low-density amorphous InGaZnO4 (5.53 g/cm³), O atom (bonded to 2 In and 2 Ga at 1.87 to 2.60 Å), non-defective cell, melt-quench realization 2 by r2SCAN (remark: such values missed their lab check; a learned potential made the glass) -> nuclear quadrupole coupling constant C_Q of ¹⁷O 4.69 MHz, asymmetry parameter η of the electric field gradient tensor 0.39
OH-terminated α-cristobalite SiO2(101) with 4.9 OH nm⁻² as single silanols, reaction O-SiH2(NEt2)* + NH2 → O-SiH2(NEtCHMe)* + NH3 (hydrogen abstraction by a radical; following O-H* + SiH2(NEt2)2 → O-SiH2(NEt2)* + HNEt2; the grafted Si is bonded to one O of the surface), calculated in a cell of 1.63 square nanometers by HSE06-D3(BJ)//r2SCAN+rVV10 -> energy of the slab's lowest unoccupied state relative to the vacuum level after reaction and removal of any gas-phase product -1.20 eV